Task: estimate the r2SCAN result for TaTcC2 (Imm2, No. 44).
Answer: calculated density 11.91 g/cm^3, formation energy with respect to competing phases 120 meV atom⁻¹, crystal binding energy relative to isolated atoms 7.62 eV per atom and total DOS at the Fermi energy 0.18 per eV per atom

Q: What does r2SCAN+rVV10 give for Na2Zn5S6 (P-4m2)?
A: The calculated density is 3.75 g/cm^3, the formation energy with respect to competing phases is 27 meV atom⁻¹ and the crystal binding energy relative to isolated atoms is 3.27 eV per atom.

Q: What does r2SCAN+U+rVV10 give for CsCu5O3 (P-3m1, No. 164)?
A: The calculated density is 5.57 g/cm^3 and the formation energy with respect to competing phases is 34 meV atom⁻¹.

Q: What does PBEsol give for Nb4Pt4In3Ga (P-43m, No. 215)?
A: The calculated density is 11.18 g/cm^3 and the formation energy with respect to competing phases is 88 meV atom⁻¹.

Q: What does r2SCAN give for Ca2Pd3O8 (C2/m, No. 12)?
A: The calculated density is 5.29 g/cm^3, the formation energy with respect to competing phases is 5 meV atom⁻¹ and the crystal binding energy relative to isolated atoms is 4.43 eV per atom.

Q: What does r2SCAN give for La3BC2N (Cmcm, No. 63)?
A: The calculated density is 6.21 g/cm^3, the formation energy with respect to competing phases is -7 meV atom⁻¹, the crystal binding energy relative to isolated atoms is 6.18 eV per atom and the total DOS at the Fermi energy is 0.29 per eV per atom.

Task: estimate the r2SCAN result for La3Ga3Mo2O12 (Ia-3d, No. 230).
Answer: calculated density 6.29 g/cm^3, formation energy with respect to competing phases 49 meV atom⁻¹ and crystal binding energy relative to isolated atoms 5.95 eV per atom

Task: estimate the r2SCAN+rVV10 result for Rb2NaAsCl6 (Fm-3m, No. 225).
Answer: calculated density 2.93 g/cm^3, formation energy with respect to competing phases 25 meV atom⁻¹ and crystal binding energy relative to isolated atoms 3.09 eV per atom

Task: estimate the r2SCAN+rVV10 result for BaMn2Sb2 (I4/mmm, No. 139).
Answer: calculated density 5.89 g/cm^3, formation energy with respect to competing phases -83 meV atom⁻¹ and crystal binding energy relative to isolated atoms 3.68 eV per atom

Q: What does r2SCAN give for W2N (P6_3/mmc, No. 194)?
A: The calculated density is 17.44 g/cm^3, the formation energy with respect to competing phases is 72 meV atom⁻¹, the crystal binding energy relative to isolated atoms is 7.16 eV per atom and the total DOS at the Fermi energy is 0.53 per eV per atom.
Experimentally, W2N (cubic, Fm-3m) has a density of 17.7 g/cm³.

Q: What does r2SCAN give for Y5Ru2O12 (C2/m)?
A: The calculated density is 5.60 g/cm^3, the formation energy with respect to competing phases is -27 meV atom⁻¹ and the crystal binding energy relative to isolated atoms is 6.55 eV per atom.

Q: What does r2SCAN+U give for MgW4O12 (P1, No. 1)?
A: The calculated density is 7.63 g/cm^3 and the formation energy with respect to competing phases is 79 meV atom⁻¹.

Q: What does r2SCAN give for RbGdHfO4 (P-42_1m, No. 113)?
A: The calculated density is 7.30 g/cm^3, the formation energy with respect to competing phases is -6 meV atom⁻¹ and the crystal binding energy relative to isolated atoms is 6.54 eV per atom.

Task: estimate the r2SCAN result for Zr14C10O2N3 (P-3m1, No. 164).
Answer: calculated density 6.62 g/cm^3, formation energy with respect to competing phases 50 meV atom⁻¹, crystal binding energy relative to isolated atoms 7.54 eV per atom and total DOS at the Fermi energy 0.17 per eV per atom

Task: estimate the r2SCAN result for NiCuAl2 (Fm-3m, No. 225).
Answer: calculated density 5.97 g/cm^3, formation energy with respect to competing phases 24 meV atom⁻¹, crystal binding energy relative to isolated atoms 4.40 eV per atom and total DOS at the Fermi energy 0.22 per eV per atom

Q: What does r2SCAN give for TaMnRu2 (Fm-3m)?
A: The calculated density is 12.32 g/cm^3, the formation energy with respect to competing phases is -44 meV atom⁻¹, the crystal binding energy relative to isolated atoms is 6.32 eV per atom and the total DOS at the Fermi energy is 0.81 per eV per atom.

Q: What does r2SCAN+rVV10 give for CaSnSe2 (Imma, No. 74)?
A: The calculated density is 4.96 g/cm^3, the formation energy with respect to competing phases is 33 meV atom⁻¹ and the crystal binding energy relative to isolated atoms is 4.15 eV per atom.

Task: estimate the r2SCAN+rVV10 result for LiThSnP3 (P-3m1, No. 164).
Answer: calculated density 5.09 g/cm^3, formation energy with respect to competing phases 149 meV atom⁻¹ and crystal binding energy relative to isolated atoms 4.39 eV per atom

Q: What does r2SCAN+rVV10 give for Dy2O3 (P-3m1)?
A: The calculated density is 9.31 g/cm^3 and the formation energy with respect to competing phases is 27 meV atom⁻¹.
Experimentally, Dy2O3 (Ia-3) has a density of 8.16 g/cm³.

Q: What does r2SCAN give for Na2TcN (Immm, No. 71)?
A: The calculated density is 3.56 g/cm^3, the formation energy with respect to competing phases is 393 meV atom⁻¹, the crystal binding energy relative to isolated atoms is 3.13 eV per atom and the total DOS at the Fermi energy is 0.36 per eV per atom.

Q: What does r2SCAN+rVV10 give for LiSn2O3(OH)3 (Cm, No. 8)?
A: The calculated density is 4.75 g/cm^3, the formation energy with respect to competing phases is 40 meV atom⁻¹ and the crystal binding energy relative to isolated atoms is 4.33 eV per atom.

Task: estimate the r2SCAN+rVV10 result for Ba2Sr3CaMg2Si4O16 (P3m1, No. 156).
Answer: calculated density 4.61 g/cm^3, formation energy with respect to competing phases 7 meV atom⁻¹ and crystal binding energy relative to isolated atoms 6.22 eV per atom

Task: estimate the r2SCAN result for Mg2AlSbO6 (R3, No. 146).
Answer: calculated density 4.77 g/cm^3, formation energy with respect to competing phases 0 meV atom⁻¹ and crystal binding energy relative to isolated atoms 5.28 eV per atom

Q: What does r2SCAN+rVV10 give for Ag2SnCl4 (I4/mmm, No. 139)?
A: The calculated density is 4.63 g/cm^3 and the crystal binding energy relative to isolated atoms is 3.00 eV per atom.